Simulation summary

DFT-r2SCAN gives Co3AlSi5 (space group C2/c) a spin polarisation of the current, negative for the minority spin of 0.00 %, a lowest plasma frequency of any direction of 4.71 eV, a highest plasma frequency of any direction of 5.44 eV, a resistivity times mean free path of 11.7 10⁻¹⁶ Ω m², a resistivity times mean free path, along the best axis of 10.0 10⁻¹⁶ Ω m² and a resistivity times mean free path, along the worst axis of 13.1 10⁻¹⁶ Ω m².
DFT-r2SCAN gives orthorhombic Al<sub>4</sub>Mn<sub>3</sub> (space group Immm) a spin polarisation of the current, negative for the minority spin of 0.00 %, a lowest plasma frequency of any direction of 2.19 eV, a highest plasma frequency of any direction of 3.89 eV, a resistivity times mean free path of 18.1 10⁻¹⁶ Ω m², a resistivity times mean free path, along the best axis of 12.3 10⁻¹⁶ Ω m² and a resistivity times mean free path, along the worst axis of 33.4 10⁻¹⁶ Ω m².